Simulation summary

ωB97X-D3(BJ) gives the gas-phase formation of Si(NHNH2)(OCH3)3 and CH3OH from Si(OCH3)4 and N2H4 by protonolysis a Si-N distance (new bond in the first product) of 1.70 Å, a Si-N Mayer bond order (new bond in the first product) of 1.29, a Hirshfeld charge on the Si in the first product of 0.52 e, a H-O distance (new bond in the second product) of 0.96 Å and a H-O Mayer bond order (new bond in the second product) of 0.98.

B3LYP-D4/C-PCM predicts that the first TS for cleaving the Si-N bond of Si(NH2)2(OH)-NHSiH3 (silicon nitride cluster) with aqueous F⁻ (6 further explicit waters, etchant at 1 mol/L, associative path; at this point: Si-F forms) has a Si-N distance (bond to the leaving group) of 1.733 Å, a magnitude of the imaginary frequency of 112 cm-1, a Si-F distance (forming bond) of 2.153 Å and an angle between the forming bond and the bond to the leaving group of 83 degrees.

B3LYP-D4/C-PCM predicts that the intermediate state in Si-N bond cleavage by H2PO4⁻(aq) in SiCN represented by the cluster Si(CH3)(OH)2-NHSiH3 (3 further explicit waters, etchant at 1 mol/L, associative path; at this point: adduct) has a Si-N distance (bond to the leaving group) of 2.123 Å.

B3LYP-D4/C-PCM predicts that the third intermediate in the aqueous cleavage of the Si-N bond of Si(NHSiH3)F2-NHSiH3 (a cluster model of silicon nitride) by two HF (3 further explicit waters, etchant at 1 mol/L, its parts already together, associative path; at this point: adduct) has a Si-N distance (bond to the leaving group) of 1.821 Å.

ωB97X-D3(BJ) predicts that the transition state of the gas-phase ligand exchange Ir(Me-amd)(CO)2 + SiH2Cl2 → IrCl(CO)2 + SiH2ClN(C(CH3)(NCH3))(CH3) (singlet path; Me-amd: N,N'-dimethylacetamidinate) has a Si-N distance (forming bond) of 1.89 Å and a Si-N Mayer bond order (forming bond) of 0.69.

B3LYP-D4/C-PCM predicts that the third transition state in the aqueous cleavage of the Si-N bond of Si(SiH3)2(NH2)-NHSiH3 (a cluster model of silicon-rich nitride) by OH⁻ (3 further explicit waters, etchant at 1 mol/L, associative path; at this point: Si-O forms) has a Si-N distance (bond to the leaving group) of 1.769 Å, a magnitude of the imaginary frequency of 93 cm-1, a Si-O distance (forming bond) of 2.707 Å and an angle between the forming bond and the bond to the leaving group of 175 degrees.

B3LYP-D4/C-PCM predicts that the initial TS of water-driven Si–N bond breaking in Si(NH2)2(OH)–NHSiH3 (silicon nitride cluster model) in aqueous solution (1 further explicit water, in pure water, associative path; at this point: Si-O forms and 2 H transfers) has a Si-N distance (bond to the leaving group) of 1.739 Å, a magnitude of the imaginary frequency of 884 cm-1, a Si-O distance (forming bond) of 2.067 Å and an angle between the forming bond and the bond to the leaving group of 85 degrees.

B3LYP-D4/C-PCM predicts that the third transition state in the aqueous cleavage of the Si-N bond of Si(NH2)3-NH2 (a cluster model of silicon nitride) by F⁻ (4 further explicit waters, etchant at 1 mol/L, associative path; at this point: Si-N breaks) has a Si-N distance (bond to the leaving group) of 2.695 Å and a magnitude of the imaginary frequency of 64 cm-1.

B3LYP-D4/C-PCM predicts that the first transition state in the aqueous cleavage of the Si-N bond of Si(NHSiH3)(OH)2-NHSiH3 (a cluster model of silicon nitride) by two HF (3 further explicit waters, etchant at 1 mol/L, its parts already together, associative path; at this point: Si-F forms) has a Si-N distance (bond to the leaving group) of 1.697 Å, a magnitude of the imaginary frequency of 140 cm-1, a Si-F distance (forming bond) of 2.285 Å and an angle between the forming bond and the bond to the leaving group of 82 degrees.

B3LYP-D4/C-PCM predicts that the first transition structure for solution-phase (water) acid hydrolysis of the Si–N linkage of Si(NH2)3–NH2, a silicon nitride cluster model, with H3O⁺ (1 further explicit water, etchant at 1 mol/L, associative path; at this point: Si-O forms) has a Si-N distance (bond to the leaving group) of 1.911 Å, a magnitude of the imaginary frequency of 132 cm-1, a Si-O distance (forming bond) of 2.373 Å and an angle between the forming bond and the bond to the leaving group of 173 degrees.

B3LYP-D4/C-PCM gives the second transition state in the aqueous cleavage of the Si-N bond of Si(OPO(OH)2)(OH)2-NHSiH3 (a cluster model of nitride in phosphoric acid) by H3PO4 with H3O⁺ (3 further explicit waters, etchant at 1 mol/L, its parts already together, associative path; at this point: Si-N breaks) a Si-N distance (bond to the leaving group) of 2.641 Å and a magnitude of the imaginary frequency of 100 cm-1.

B3LYP-D4/C-PCM predicts that the second transition state in the aqueous cleavage of the Si-N bond of Si(OSiH3)(NH2)2-NHSiH3 (a cluster model of silicon oxynitride) by F⁻ with NH4⁺ (3 further explicit waters, etchant at 1 mol/L, its parts already together, associative path; at this point: H transfer) has a Si-N distance (bond to the leaving group) of 1.828 Å and a magnitude of the imaginary frequency of 1087 cm-1.